solid C8H24O12Si8 (SMILES C[Si]12O[Si]3(C)O[Si]4(C)O[Si](C)(O1)O[Si]1(C)O[Si](C)(O2)O[Si](C)(O3)O[Si](C)(O4)O1), molecular crystal, space group R-3, 1 formula unit per primitive cell | rev-vdW-DF2 (remark: this method missed its lab check on differences between like compounds) | ΔZPE of sublimation -1.2 kJ mol⁻¹
sublimation Al2(C2H6NO)2(Et)4(s) → Al2(C2H6NO)2(Et)4(g) (C2H6NO has SMILES NCC[O-]), molecular crystal, space group P21/c, 2 formula units per primitive cell | rev-vdW-DF2 (remark: this method missed its lab check on differences between like compounds) | ΔZPE of sublimation -5.8 kJ mol⁻¹
solid Rh(C8H12)(C9H7) (C8H12 has SMILES CC1=C(C)C(C)=C1C, C9H7 has SMILES c1cc[c-]2cccc2c1), molecular crystal, space group P21, 2 formula units per primitive cell, hypothetical packing copied from the Co analogue | rev-vdW-DF2 (remark: this method missed its lab check on differences between like compounds) | ΔZPE of sublimation -3.9 kJ mol⁻¹
solid Ti(C5H5)2(CH3Se)2 (CH3Se has SMILES C[Se-]), molecular crystal, space group P41212, 4 formula units per primitive cell | rev-vdW-DF2 (remark: this method missed its lab check on differences between like compounds) | ΔZPE of sublimation -2.0 kJ mol⁻¹
solid C6H16F4N2Si (SMILES C[N+]1(C)CC[N+](C)(C)[Si-2]1(F)(F)(F)F), molecular crystal, space group P21, 2 formula units per primitive cell | rev-vdW-DF2 (remark: this method missed its lab check on differences between like compounds) | ΔZPE of sublimation -4.9 kJ mol⁻¹
sublimation 1/2 Al2(C7H13N2)2(Me)4(s) → AlC9H19N2(g) (C7H13N2 has SMILES CC(C)[N-]C1=NCCC1), molecular crystal, space group P21/c, 2 formula units per primitive cell | rev-vdW-DF2 (remark: this method missed its lab check on differences between like compounds) | ΔZPE of sublimation -8.9 kJ mol⁻¹
sublimation Ta2(OiPr)8(OMe)2(s) → Ta2(OiPr)8(OMe)2(g), molecular crystal, space group P-1, 1 formula unit per primitive cell | rev-vdW-DF2 (remark: this method missed its lab check on differences between like compounds) | ΔZPE of sublimation -1.7 kJ mol⁻¹
solid Fe(C7H7O)2 (C7H7O has SMILES CC([O-])=C1C=CC=C1), molecular crystal, space group P21/c, 4 formula units per primitive cell | rev-vdW-DF2 (remark: this method missed its lab check on differences between like compounds) | ΔZPE of sublimation -5.5 kJ mol⁻¹
Zr(BH4)4 in solid form, molecular crystal, space group P-43m, 1 formula unit per primitive cell | rev-vdW-DF2 (remark: this method missed its lab check on differences between like compounds; the crystal has an imaginary mode) | ΔZPE of sublimation -1.2 kJ mol⁻¹
vaporization of 1/3 Ru3(CO)12(s) as RuC4O4(g), molecular crystal, space group P21/c, 4 formula units per primitive cell | rev-vdW-DF2 (remark: this method missed its lab check on differences between like compounds) | ΔZPE of sublimation -6.2 kJ mol⁻¹
Ru(acac)3 crystal, molecular crystal, space group P21/c, 4 formula units per primitive cell, an ordered model of a disordered crystal | rev-vdW-DF2 (remark: this method missed its lab check on differences between like compounds) | ΔZPE of sublimation -5.4 kJ mol⁻¹
the sublimation 1/2 Nb2Cl10(s) → NbCl5(g), molecular crystal, space group C2/m, 3 formula units per primitive cell | rev-vdW-DF2 (remark: this method missed its lab check on differences between like compounds) | ΔZPE of sublimation -2.4 kJ mol⁻¹
sublimation Ga2(C8H18As)2(Et)4(s) → Ga2(C8H18As)2(Et)4(g) (C8H18As has SMILES CC(C)(C)[As-]C(C)(C)C), molecular crystal, space group P2/c, 2 formula units per primitive cell, hypothetical packing copied from the In analogue | rev-vdW-DF2 (remark: this method missed its lab check on differences between like compounds) | ΔZPE of sublimation -2.6 kJ mol⁻¹
solid Zn(C9H16NO)2 (C9H16NO has SMILES CCCCN=C(C)C=C(C)[O-]), molecular crystal, space group P-1, 2 formula units per primitive cell | rev-vdW-DF2 (remark: this method missed its lab check on differences between like compounds) | ΔZPE of sublimation -4.6 kJ mol⁻¹
sublimation 1/2 Zn2(C10H24N3O)2(Me)2(s) → ZnC11H27N3O(g) (C10H24N3O has SMILES CN(C)CC([O-])(CN(C)C)CN(C)C), molecular crystal, space group P21/c, 2 formula units per primitive cell | rev-vdW-DF2 (remark: this method missed its lab check on differences between like compounds) | ΔZPE of sublimation -4.9 kJ mol⁻¹
the sublimation 1/2 Ga2(dmae)2Cl4(s) → GaC4Cl2H10NO(g), molecular crystal, space group P21/c, 2 formula units per primitive cell | rev-vdW-DF2 (remark: this method missed its lab check on differences between like compounds) | ΔZPE of sublimation -4.8 kJ mol⁻¹